When Ag2CdSe3SiTe (Cm) is calculated with r2SCAN and r2SCAN+rVV10, the refractive index for light polarized along the b axis is 2.747, the RI for light linearly polarised in the direction θ = 49° (from z), φ = 180° (from x) is 2.765 and the RI for light linearly polarised in the direction θ = 41° (from z), φ = 0° (from x) is 2.833.

When CuZn2InSe4 (copper zinc indium selenide) (I-42m) is calculated with r2SCAN, the no is 2.866 and the n (E ∥ c) is 2.817.

When BNaO4Si (P63) is calculated with r2SCAN, the no is 1.594 and the n (E ∥ c) is 1.588. In the lab, BNaO4Si (isometric) shows a refractive index of 1.572 (at 589 nm).

We ran r2SCAN on AgPS4Zn (Pna21) and found that its refractive index na (E ∥ a) is 2.369, its refractive index for light polarized along the b axis is 2.433 and its n (E ∥ c) is 2.427.